r²SCAN run on TaMo₂SnSe₄S₄ [P3m1] (remark: doubtful: it includes the strain energy of another functional's geometry) finished: energy of mixing from TaMo2SnS8 and TaMo2SnSe8 in the P-6m2 structure = 8.106 meV/atom